When MnPd4Al3 intermetallic [#166] is calculated with r2SCAN, the resistivity times mean free path along worst axis is 13.7 ×10⁻¹⁶ Ω m² and the spin polarisation of current is 22 %.